According to DFT (PBEsol), Pd6MgSr (space group #123) has a phonon-limited resistivity at 300 K of 18.5 μΩ cm.
At the r2SCAN meta-GGA level, Ge3Si6C (space group #8) (+3% uniaxial strain along [001]) shows an energy relative to the unstrained cell of 10.68 meV/atom and a uniaxial stress, positive in tension of 6.017 GPa.
At the HSE03 level, BaCa4Mg (space group P4/mmm) shows a volume of 43.4 Å³ per atom.
According to DFT (PBEsol), HgPbNa2Cl6 (space group #146) (-1.5% uniaxial strain along [1-100]) has a volume of 26.5 Å³ per atom.
According to r2SCAN meta-GGA, CoNiZn2 (space group I4/mmm) has a density of states within about 0.4 eV of the Fermi level of 0.672 states/eV per atom and a highest zone-centre vibration of the computed cell of 281.8 cm⁻¹.
According to DFT (PBEsol), CaAl2Se4 (space group Cccm) (remark: without LO-TO splitting) has a highest zone-center phonon of 425 cm⁻¹.
According to HSE06 hybrid DFT, Ga2SiO5 (space group #63) has a calculated band gap of 5.14 eV.
According to HSE06 hybrid DFT, Be2BaAs2 (space group #139) (on the lattice of BaBe2P2) has a calculated band gap of 0.51 eV.
According to HSE06 hybrid DFT, CsGeSbI6 (space group #149) (at 2 GPa) has a lattice constant a of 7.706 Å, a lattice constant c of 7.532 Å, a density of 4.668 g/cm³, a mean distance to the nearest neighbour of 3.037 Å, a shortest distance from Sb to its first shell of neighbours of 2.993 Å and a longest distance from Sb to its first shell of neighbours of 2.993 Å.
According to DFT-LDA, Al2PdZr2 (space group #127) has a calculated band gap of 0.00 eV.
According to PBEsol0, AlInPSb (space group #160) (-1.2% uniaxial strain along [1-100]) has a calculated smallest direct gap of 0.725 eV.
According to r2SCAN meta-GGA, Rh2Al3 (space group #164) has a density of 6.237 g/cm³, a mean distance to the nearest neighbour of 2.500 Å, a lattice constant a of 4.159 Å, a lattice constant c of 5.096 Å and a mean distance from the Rh site to its 11 nearest neighbours of 2.650 Å.
According to r2SCAN meta-GGA, CaTe (space group #194) (+0.5% uniaxial strain along [1-100]) has a mean transverse strain of -0.124 %.
According to vdW-DF3-opt2, Ni2BaSi2N (space group #139) has a bulk modulus of 123 GPa.
At the r2SCAN meta-GGA level, In2ScN3 (space group #44) shows a lowest optical phonon at the zone centre (negative if imaginary) of 108.7 cm⁻¹, a mean electronic relative permittivity of 6.524 and a long-wavelength refractive index (mean over directions) of 2.554.
According to DFT (PBEsol), Al3GaAs4 (space group #8) has a calculated band gap of 1.00 eV. When Ga0.25Al0.75As (alloy, F-43m) is measured, the band gap is 2.0 eV (300 K, indirect, Schottky barrier photoresponse).